Q: What does r²SCAN give for the Σ39 (752)[-111] symmetric tilt grain boundary in fcc Cu (remark: this method missed its lab check)?
A: The grain boundary energy is 0.961 J/m² and the excess volume per area is 0.30 Å.